Relaxed structures from a DFT study of Ge on As's site at the As core of the 30° Shockley partial in GaAs (F-43m)

They can include metastable forms and reference structures, such as a clean host or a free molecule. Learned potentials proposed many of the starting structures, and made any amorphous part.

The defect in the dipole's cell (As287Ga288Ge, charge -1), relaxed in r2SCAN:
576
Lattice="21.4436 -19.6645 0.9696 20.3312 19.6645 -0.8532 0 0 16.0337" pbc="T T T"
As 12.494 9.406 -0.361
Ga 28.726 10.243 -0.284
As 17.185 6.124 -0.186
As 24.15 6.125 -0.153
Ga 19.505 6.935 -0.153
Ga 26.457 6.944 -0.205
As 19.486 9.392 -0.164
As 26.428 9.395 -0.207
Ga 14.826 10.212 -0.234
Ga 21.803 10.208 -0.156
As 14.854 12.674 -0.204
Ga 17.236 3.666 -0.122
Ga 24.215 3.672 -0.1
As 21.812 12.665 -0.118
Ga 17.185 13.484 -0.13
Ga 24.126 13.49 -0.143
As 24.171 15.946 -0.061
As 17.248 15.94 -0.041
Ga 19.578 16.773 -0.016
As 12.799 -0.427 0.144
Ga 15.092 0.386 0.065
Ga 26.859 -2.859 0.236
Ga 12.927 -2.875 0.286
As 29.297 -6.932 0.402
As 31.645 -3.582 0.396
Ga 10.709 -6.202 0.488
Ga 31.626 -6.065 0.496
As 10.671 -3.785 0.513
As 8.391 -6.99 0.606
Ga 6.154 -2.876 0.743
Ga 34.002 -2.807 0.864
As 6.247 -0.41 0.899
Ga 3.983 0.422 0.989
As 41.195 -0.427 1.108
Ga 38.916 0.414 1.17
As 4.231 2.878 1.219
As 34.167 -0.366 1.289
Ga 6.592 3.685 1.291
As 6.643 6.148 1.377
Ga 34.49 3.747 1.511
As 34.528 6.187 1.54
Ga 8.991 6.927 1.554
Ga 11.329 10.254 1.616
As 11.392 2.78 1.674
As 32.19 2.995 1.679
As 13.679 6.115 1.719
Ga 29.907 6.998 1.673
As 29.892 9.433 1.692
Ga 13.708 3.645 1.791
As 27.619 6.135 1.791
Ga 16.004 6.935 1.803
As 15.996 9.396 1.783
As 22.956 9.384 1.844
Ga 18.32 10.208 1.838
Ga 25.265 10.198 1.807
As 25.257 12.644 1.845
As 18.431 2.853 1.901
As 25.378 2.855 1.91
Ga 20.739 3.667 1.915
Ga 27.676 3.68 1.851
As 20.675 6.12 1.859
Ga 22.986 6.933 1.852
As 18.338 12.666 1.876
Ga 20.658 13.485 1.895
As 23.216 -0.421 2.045
As 30.042 -0.406 1.954
Ga 18.595 0.402 2.034
Ga 25.516 0.402 2.008
As 20.708 15.942 1.98
Ga 23.025 16.779 1.96
As 16.315 -0.426 2.056
As 18.727 -16.788 2.216
Ga 21.043 -15.958 2.184
As 21.041 -3.687 2.185
Ga 16.404 -2.877 2.194
Ga 23.353 -2.874 2.189
Ga 11.556 0.332 2.158
As 21.11 -13.502 2.259
Ga 16.501 -12.669 2.315
Ga 23.433 -12.685 2.27
As 16.504 -10.221 2.335
As 23.453 -10.227 2.295
Ga 18.813 -9.407 2.292
Ga 25.78 -9.416 2.342
As 18.79 -6.954 2.271
As 25.77 -6.957 2.31
Ga 14.164 -6.161 2.332
Ga 21.101 -6.141 2.257
As 14.117 -3.716 2.267
As 28.052 -3.677 2.284
Ga 30.373 -2.819 2.322
Ga 11.888 -9.468 2.438
As 11.884 -7.044 2.444
Ga 28.095 -6.135 2.38
Ga 32.17 0.656 2.382
As 30.451 -10.256 2.483
As 32.793 -6.932 2.536
Ga 7.227 -6.2 2.629
Ga 9.56 -2.979 2.573
As 7.249 -3.774 2.709
Ga 35.135 -6.151 2.759
As 35.19 -3.692 2.848
Ga 37.546 -2.892 2.942
As 2.808 -0.419 2.967
Ga 0.533 0.42 3.03
Ga 7.375 0.402 2.952
Ge 9.526 -0.626 3.134
As 37.786 -0.439 3.161
Ga 35.505 0.366 3.26
As 7.748 2.843 3.303
As 35.616 2.854 3.468
Ga 10.151 3.574 3.602
As 10.157 6.069 3.592
Ga 33.381 6.994 3.565
As 12.492 9.405 3.647
Ga 31.084 3.851 3.694
As 31.05 6.264 3.683
Ga 12.485 6.926 3.694
Ga 28.732 10.218 3.722
As 14.939 2.84 3.829
As 28.839 2.864 3.844
As 17.191 6.126 3.821
Ga 26.459 6.945 3.803
As 19.487 9.392 3.844
As 26.428 9.392 3.8
Ga 14.823 10.216 3.775
As 14.846 12.682 3.807
As 21.911 2.85 3.931
Ga 17.247 3.67 3.884
Ga 24.212 3.668 3.909
As 24.153 6.121 3.855
Ga 19.508 6.937 3.856
Ga 21.802 10.207 3.852
As 21.809 12.662 3.889
Ga 17.178 13.486 3.884
Ga 24.121 13.484 3.862
As 24.157 15.936 3.939
Ga 22.05 0.398 4.039
Ga 28.913 0.383 3.979
As 17.235 15.943 3.98
Ga 19.564 16.776 4
As 12.946 -0.456 4.093
As 19.755 -0.418 4.058
As 26.627 -0.421 4.056
Ga 15.188 0.392 4.055
As 22.183 -16.784 4.182
Ga 17.577 -15.964 4.238
Ga 24.52 -15.956 4.196
As 17.572 -3.691 4.207
As 24.531 -3.691 4.219
Ga 19.871 -2.87 4.179
As 17.641 -13.506 4.305
As 24.589 -13.498 4.277
Ga 19.953 -12.685 4.271
Ga 26.929 -12.697 4.348
As 19.968 -10.228 4.296
Ga 22.285 -9.414 4.295
As 15.326 -6.965 4.334
As 22.268 -6.957 4.272
Ga 17.628 -6.141 4.276
Ga 24.588 -6.146 4.298
Ga 12.971 -2.908 4.28
Ga 26.849 -2.866 4.253
As 13.046 -10.238 4.439
As 26.955 -10.229 4.36
Ga 15.348 -9.41 4.351
As 29.299 -6.933 4.41
As 31.659 -3.582 4.401
Ga 29.289 -9.41 4.462
Ga 10.74 -6.3 4.476
Ga 31.63 -6.067 4.502
As 10.747 -3.905 4.471
As 8.398 -7.011 4.604
Ga 6.129 -2.878 4.724
Ga 34.039 -2.846 4.859
As 6.162 -0.415 4.907
Ga 32.252 0.651 4.867
Ga 3.927 0.431 5.001
As 41.157 -0.423 5.144
Ga 38.868 0.413 5.217
As 4.229 2.88 5.228
As 34.373 -0.433 5.287
Ga 6.605 3.666 5.306
As 6.645 6.133 5.396
Ga 34.51 3.752 5.49
As 34.536 6.19 5.549
As 32.225 2.976 5.644
Ga 8.991 6.922 5.562
Ga 11.328 10.253 5.624
As 9.562 -0.634 5.735
As 11.421 2.784 5.676
As 13.685 6.121 5.723
Ga 29.902 7.008 5.716
As 29.892 9.44 5.719
Ga 13.729 3.655 5.792
Ga 27.668 3.685 5.831
As 27.615 6.139 5.802
Ga 16.009 6.938 5.808
As 15.998 9.397 5.789
Ga 18.322 10.206 5.846
Ga 25.273 10.21 5.814
As 25.272 12.659 5.846
As 18.435 2.855 5.911
As 25.372 2.856 5.92
Ga 20.742 3.67 5.925
As 20.68 6.124 5.867
Ga 22.991 6.938 5.859
As 22.963 9.392 5.851
As 18.34 12.663 5.883
Ga 20.659 13.483 5.902
As 30.238 -0.35 5.951
Ga 25.48 0.402 6.045
As 20.711 15.938 5.986
Ga 23.027 16.774 5.961
As 16.325 -0.422 6.084
As 23.191 -0.423 6.071
Ga 11.745 0.347 6.053
Ga 18.602 0.405 6.057
As 18.715 -16.788 6.23
Ga 21.034 -15.958 6.197
As 21.038 -3.688 6.2
Ga 16.412 -2.874 6.209
Ga 23.348 -2.874 6.203
As 21.106 -13.502 6.27
Ga 16.505 -12.666 6.324
Ga 23.43 -12.683 6.282
As 16.505 -10.218 6.349
As 23.454 -10.224 6.305
Ga 18.813 -9.405 6.305
As 18.788 -6.954 6.286
As 25.777 -6.949 6.318
Ga 14.166 -6.16 6.347
Ga 21.099 -6.141 6.269
As 14.128 -3.714 6.286
As 28.074 -3.658 6.29
Ga 30.401 -2.784 6.321
Ga 25.782 -9.411 6.351
Ga 28.106 -6.121 6.386
Ga 9.588 -2.985 6.421
As 30.451 -10.261 6.491
Ga 11.89 -9.465 6.47
As 11.886 -7.042 6.478
As 32.789 -6.933 6.547
Ga 7.246 -6.175 6.623
As 7.264 -3.737 6.686
Ga 35.129 -6.15 6.779
As 35.175 -3.69 6.884
Ga 7.543 0.343 6.854
Ga 37.526 -2.88 6.964
As 2.805 -0.427 6.982
Ga 0.54 0.422 7.046
As 37.702 -0.42 7.214
Ga 35.407 0.445 7.346
As 7.814 2.793 7.298
As 35.598 2.902 7.49
Ga 10.186 3.573 7.614
As 10.167 6.067 7.595
Ga 33.378 6.981 7.58
Ga 31.083 3.731 7.682
As 31.07 6.181 7.684
Ga 12.491 6.928 7.7
As 12.495 9.406 7.654
Ga 28.73 10.252 7.729
As 14.934 2.851 7.838
As 28.811 2.886 7.843
As 17.191 6.128 7.829
Ga 26.458 6.949 7.813
As 26.432 9.401 7.808
Ga 14.828 10.213 7.783
As 14.854 12.675 7.814
Ga 28.995 0.441 7.915
As 21.912 2.853 7.943
Ga 17.246 3.672 7.892
Ga 24.215 3.675 7.919
As 24.152 6.128 7.865
Ga 19.509 6.939 7.864
As 19.49 9.395 7.853
Ga 21.806 10.211 7.86
As 21.817 12.667 7.896
Ga 17.185 13.484 7.889
Ga 24.131 13.492 7.865
As 24.175 15.946 7.939
As 26.694 -0.409 8.034
Ga 15.12 0.4 8.049
As 17.249 15.94 7.979
Ga 19.579 16.772 8.007
As 12.848 -0.434 8.115
As 19.743 -0.418 8.085
Ga 22.035 0.4 8.064
As 22.187 -16.783 8.189
Ga 24.524 -15.957 8.202
As 17.565 -3.689 8.227
As 24.539 -3.685 8.226
Ga 19.866 -2.87 8.194
Ga 17.578 -15.958 8.254
As 17.64 -13.501 8.318
As 24.591 -13.5 8.286
Ga 19.953 -12.683 8.283
As 19.971 -10.227 8.306
Ga 22.288 -9.411 8.305
As 22.272 -6.954 8.281
Ga 17.622 -6.14 8.29
Ga 24.593 -6.141 8.305
Ga 12.948 -2.886 8.271
Ga 26.858 -2.858 8.254
Ga 26.931 -12.697 8.356
As 26.955 -10.23 8.368
Ga 15.342 -9.411 8.364
As 15.319 -6.963 8.353
As 29.296 -6.934 8.419
As 31.644 -3.584 8.413
As 13.041 -10.244 8.464
Ga 29.288 -9.411 8.468
Ga 10.715 -6.185 8.461
Ga 31.625 -6.067 8.512
As 10.684 -3.758 8.455
As 8.398 -6.978 8.609
Ga 6.156 -2.867 8.724
Ga 34 -2.808 8.883
As 6.301 -0.41 8.874
Ga 4.014 0.412 8.97
As 41.189 -0.429 9.151
Ga 38.91 0.414 9.204
As 4.247 2.868 9.225
As 34.163 -0.367 9.308
Ga 6.625 3.637 9.293
As 6.655 6.116 9.389
Ga 34.49 3.747 9.534
As 34.53 6.186 9.568
Ga 8.995 6.922 9.562
Ga 11.33 10.252 9.631
As 11.414 2.798 9.698
As 32.19 2.996 9.698
As 13.685 6.124 9.733
Ga 29.908 7.011 9.691
As 29.89 9.45 9.711
As 9.437 -0.576 9.758
Ga 13.724 3.659 9.807
As 27.621 6.142 9.809
Ga 16.01 6.94 9.818
As 16 9.4 9.8
Ga 25.272 10.212 9.822
As 18.426 2.856 9.92
As 25.379 2.859 9.928
Ga 20.736 3.669 9.933
Ga 27.677 3.686 9.869
As 20.677 6.123 9.876
Ga 22.988 6.939 9.869
As 22.963 9.392 9.86
Ga 18.325 10.212 9.855
As 18.345 12.67 9.893
As 25.27 12.661 9.855
Ga 20.667 13.489 9.91
As 30.043 -0.407 9.971
Ga 25.516 0.405 10.029
As 20.726 15.946 9.997
Ga 23.05 16.782 9.968
As 16.26 -0.414 10.091
As 23.217 -0.419 10.07
Ga 11.613 0.355 10.085
Ga 18.554 0.404 10.065
As 18.727 -16.789 10.236
Ga 21.042 -15.959 10.204
As 21.041 -3.686 10.209
Ga 16.386 -2.866 10.218
Ga 23.352 -2.871 10.21
As 21.11 -13.504 10.279
Ga 16.501 -12.667 10.337
Ga 23.432 -12.686 10.29
As 23.454 -10.228 10.313
Ga 18.813 -9.405 10.314
As 18.79 -6.953 10.295
As 25.77 -6.957 10.326
Ga 21.101 -6.14 10.278
As 14.094 -3.69 10.293
As 28.052 -3.678 10.301
Ga 30.373 -2.82 10.339
As 16.505 -10.218 10.359
Ga 25.78 -9.415 10.357
Ga 14.148 -6.138 10.355
Ga 28.096 -6.135 10.396
Ga 32.169 0.656 10.4
As 30.452 -10.26 10.496
Ga 11.871 -9.406 10.469
As 11.847 -6.963 10.477
Ga 9.535 -2.868 10.465
As 32.793 -6.933 10.552
Ga 7.243 -6.178 10.635
As 7.259 -3.744 10.698
Ga 35.135 -6.152 10.776
As 35.191 -3.693 10.867
Ga 7.589 0.381 10.948
Ga 37.547 -2.894 10.962
As 2.87 -0.418 10.977
Ga 0.575 0.417 11.055
As 37.78 -0.441 11.187
Ga 35.5 0.363 11.282
As 7.796 2.832 11.326
As 35.618 2.849 11.486
Ga 10.169 3.601 11.623
As 10.165 6.086 11.605
Ga 33.375 7.015 11.581
Ga 31.084 3.856 11.71
As 31.049 6.271 11.699
Ga 12.492 6.933 11.711
As 12.497 9.41 11.664
Ga 28.736 10.242 11.739
As 17.187 6.125 11.839
Ga 26.462 6.956 11.819
As 26.432 9.406 11.817
Ga 14.827 10.22 11.792
As 14.851 12.684 11.824
As 14.922 2.85 11.852
As 21.909 2.853 11.949
As 28.841 2.867 11.86
Ga 17.239 3.668 11.904
Ga 24.212 3.672 11.926
As 24.156 6.127 11.872
Ga 19.506 6.937 11.873
As 19.489 9.393 11.861
Ga 21.806 10.211 11.868
As 21.819 12.668 11.905
Ga 17.184 13.488 11.9
Ga 24.135 13.492 11.877
Ga 28.914 0.385 11.995
As 17.245 15.945 11.997
As 24.182 15.947 11.956
Ga 19.579 16.776 12.016
As 12.77 -0.432 12.138
As 19.736 -0.416 12.077
As 26.631 -0.42 12.072
Ga 15.064 0.399 12.077
Ga 22.036 0.4 12.058
As 22.197 -16.786 12.196
Ga 24.536 -15.966 12.204
As 17.557 -3.683 12.227
As 24.533 -3.692 12.236
Ga 19.86 -2.868 12.197
Ga 17.579 -15.965 12.257
As 17.645 -13.508 12.323
As 24.597 -13.506 12.291
Ga 19.955 -12.686 12.29
As 19.972 -10.23 12.313
Ga 22.288 -9.414 12.313
As 22.271 -6.958 12.289
Ga 17.619 -6.134 12.294
Ga 24.59 -6.146 12.314
Ga 12.922 -2.877 12.296
Ga 26.85 -2.865 12.27
Ga 26.936 -12.702 12.351
As 26.958 -10.233 12.37
Ga 15.343 -9.396 12.368
As 15.313 -6.949 12.353
As 29.3 -6.934 12.425
As 31.658 -3.583 12.418
As 13.037 -10.21 12.454
Ga 29.291 -9.411 12.475
Ga 10.684 -6.129 12.494
Ga 31.63 -6.068 12.518
As 10.632 -3.682 12.498
As 8.39 -6.98 12.625
Ga 6.17 -2.891 12.742
Ga 34.038 -2.847 12.876
As 6.351 -0.433 12.905
Ga 32.249 0.653 12.883
Ga 4.059 0.415 12.993
As 41.176 -0.424 13.155
Ga 38.881 0.413 13.231
As 4.251 2.875 13.237
As 34.367 -0.434 13.305
Ga 6.61 3.681 13.308
As 6.65 6.145 13.401
Ga 34.51 3.753 13.502
As 34.537 6.192 13.555
Ga 8.995 6.93 13.577
Ga 11.33 10.255 13.642
As 11.386 2.8 13.702
As 32.226 2.978 13.659
As 13.678 6.117 13.745
Ga 29.904 7.016 13.73
As 29.888 9.452 13.734
Ga 13.709 3.649 13.82
Ga 27.669 3.689 13.846
As 27.617 6.145 13.817
Ga 16.003 6.935 13.827
As 15.998 9.396 13.806
Ga 25.272 10.211 13.834
As 18.425 2.854 13.929
As 25.374 2.858 13.935
Ga 20.737 3.667 13.942
As 20.676 6.121 13.884
Ga 22.989 6.937 13.875
As 22.962 9.391 13.869
Ga 18.323 10.207 13.862
As 18.345 12.664 13.899
As 25.269 12.662 13.871
Ga 20.666 13.486 13.918
As 30.238 -0.35 13.967
As 20.726 15.943 14.002
Ga 23.048 16.78 13.982
As 16.256 -0.416 14.094
As 23.194 -0.424 14.08
Ga 11.54 0.358 14.11
Ga 18.557 0.403 14.064
Ga 25.482 0.403 14.058
As 18.724 -16.789 14.245
Ga 21.044 -15.962 14.211
As 21.038 -3.688 14.212
Ga 16.381 -2.867 14.222
Ga 23.348 -2.875 14.217
As 21.111 -13.505 14.285
Ga 16.506 -12.664 14.337
Ga 23.436 -12.687 14.295
As 23.458 -10.227 14.319
Ga 18.814 -9.405 14.318
As 18.789 -6.954 14.296
As 25.779 -6.951 14.332
Ga 21.099 -6.141 14.283
As 14.086 -3.69 14.304
As 28.076 -3.659 14.306
Ga 30.401 -2.783 14.337
As 16.506 -10.217 14.358
Ga 25.785 -9.413 14.362
Ga 14.146 -6.139 14.362
Ga 28.107 -6.122 14.402
As 30.453 -10.255 14.508
Ga 11.871 -9.411 14.47
As 11.847 -6.969 14.475
As 32.791 -6.931 14.563
Ga 9.542 -2.876 14.575
Ga 7.243 -6.175 14.656
As 7.256 -3.738 14.736
Ga 35.131 -6.149 14.795
As 35.177 -3.689 14.899
Ga 37.528 -2.879 14.977
As 2.868 -0.419 14.974
Ga 0.584 0.418 15.041
Ga 7.465 0.408 14.971
As 9.629 -0.567 15.225
As 37.703 -0.419 15.223
As 7.764 2.849 15.33
Ga 35.408 0.446 15.358
As 35.6 2.903 15.501
Ga 10.156 3.586 15.643
As 10.158 6.077 15.617
Ga 33.377 6.981 15.579
Ga 31.084 3.73 15.696
As 31.069 6.18 15.696
Ga 12.486 6.928 15.723
Ga 28.995 0.441 15.931
As 14.922 2.839 15.861
As 28.811 2.886 15.858
As 26.695 -0.409 16.048
As 21.912 2.851 15.957
As 19.742 -0.42 16.076
Ga 22.035 0.398 16.067
As 22.196 -16.785 16.203
Ga 24.531 -15.962 16.215
As 17.562 -3.691 16.226
As 24.54 -3.686 16.24
Ga 19.863 -2.873 16.201
Ga 17.581 -15.958 16.267
As 17.642 -13.501 16.33
As 24.595 -13.502 16.299
Ga 19.955 -12.684 16.296
As 19.972 -10.227 16.319
Ga 22.289 -9.412 16.319
As 22.273 -6.955 16.294
Ga 17.621 -6.142 16.298
Ga 24.594 -6.143 16.319
Ga 26.93 -12.69 16.364
As 13.039 -10.243 16.445
As 26.955 -10.224 16.382
Ga 15.343 -9.413 16.371
As 15.318 -6.965 16.352
Ga 29.289 -9.408 16.486
